Simulation summary

According to r²SCAN+rVV10, VSe5 (Cmcm) has a calculated monolayer energy gap of 0.00 eV.
At the hybrid DFT (HSE06) level, ErSeI (Pmmn) (remark: 4f levels left out) shows a calculated monolayer energy gap of 3.20 eV.
At the hybrid DFT (HSE06) level, As2O3 (P2_1) (layer: kind 1 of 2) shows a calculated monolayer energy gap of 5.04 eV.
According to r²SCAN+U+rVV10, YCrBr6 (C2) has a calculated monolayer energy gap of 2.47 eV and a calculated smallest vertical gap between same-spin bands of the free-standing layer of 2.52 eV.
At the hybrid DFT (HSE06) level, AuSbO4 (Cmmm) shows a calculated monolayer energy gap of 2.69 eV.
According to r²SCAN+rVV10, ScIn2Se4 (R-3m) has a calculated monolayer energy gap of 0.00 eV.
At the hybrid DFT (HSE06) level, La2WTe6O18 (P3c1) shows a calculated monolayer energy gap of 3.83 eV.
According to r²SCAN+rVV10, Ag2PtF6 (R-3) has a calculated monolayer energy gap of 2.71 eV and a calculated energy gap of an isolated layer including spin–orbit effects of 2.69 eV.
According to hybrid DFT (HSE06), AlS (C2/m) has a calculated monolayer energy gap of 2.69 eV.
According to r²SCAN+rVV10, SrRe2O8 (P-3m1) has a calculated monolayer energy gap of 4.85 eV, a calculated lowest single-layer direct bandgap of 4.86 eV and a calculated energy gap of an isolated layer including spin–orbit effects of 4.78 eV.
According to hybrid DFT (HSE06), Nb3PoI7 (P3m1) has a calculated monolayer energy gap of 1.34 eV.
At the r²SCAN+rVV10 level, NiCrSe2 (P2_1/c) shows a calculated monolayer energy gap of 0.00 eV and a calculated band gap of the insulating spin channel in the monolayer of 1.29 eV.
According to hybrid DFT (HSE06), NbP2S6 (P1) has a calculated monolayer energy gap of 1.53 eV.
According to hybrid DFT (HSE06), Cu(C4H4N2)(SCN) (P2_1) has a calculated monolayer energy gap of 1.89 eV.
At the hybrid DFT (HSE06) level, CuTeSeCl (P2_1/c) shows a calculated monolayer energy gap of 2.02 eV.
At the r²SCAN+rVV10 level, C (P6_3/mmc) shows a calculated monolayer energy gap of 0.00 eV.
At the hybrid DFT (HSE06) level, BiRuO5 (P1) shows a calculated monolayer energy gap of 1.19 eV.
According to hybrid DFT (HSE06), GeI2 (R-3m) has a calculated monolayer energy gap of 2.80 eV.
According to hybrid DFT (HSE06), CrSiSe3 (R-3) has a calculated monolayer energy gap of 2.14 eV.
According to hybrid DFT (HSE06), Cu3Zn(OH)6Cl2 (P-3m1) has a calculated monolayer energy gap of 3.50 eV.
At the hybrid DFT (HSE06) level, Ni2PtSe6 (C2/m) shows a calculated monolayer energy gap of 0.81 eV.
At the r²SCAN+rVV10 level, MgWO3(TeO3) (R3) shows a calculated monolayer energy gap of 3.87 eV and a calculated lowest single-layer direct bandgap of 4.14 eV.
At the hybrid DFT (HSE06) level, Bi3SCl7 (P3m1) shows a calculated monolayer energy gap of 3.39 eV.
At the hybrid DFT (HSE06) level, Sr(H2SO4)(HSO4)2 (P-1) shows a calculated monolayer energy gap of 8.10 eV.
At the r²SCAN+rVV10 level, YICl (C2/m) shows a calculated monolayer energy gap of 0.78 eV, a calculated lowest single-layer direct bandgap of 0.85 eV and a calculated energy gap of an isolated layer including spin–orbit effects of 0.78 eV.
At the r²SCAN+rVV10 level, ordered Cd0.75Zn0.25Cl2 (R-3m) shows a calculated monolayer energy gap of 4.75 eV.
At the hybrid DFT (HSE06) level, In2Se2S (C2/m) shows a calculated monolayer energy gap of 2.42 eV.
At the r²SCAN+rVV10 level, P2Te4O13 (P2_1/c) shows a calculated monolayer energy gap of 3.60 eV and a calculated energy gap of an isolated layer including spin–orbit effects of 3.54 eV.
According to hybrid DFT (HSE06), CuMnP2S6 (C2) has a calculated monolayer energy gap of 1.15 eV.
According to r²SCAN+rVV10, ThHTeBr (R3m) has a calculated monolayer energy gap of 2.25 eV and a calculated lowest single-layer direct bandgap of 2.41 eV.
According to hybrid DFT (HSE06), Pd(SO4)2·2H2O (P2_1/c) has a calculated monolayer energy gap of 2.87 eV.
At the r²SCAN+rVV10 level, PtRh2Te6 (P-31m) shows a calculated monolayer energy gap of 0.00 eV.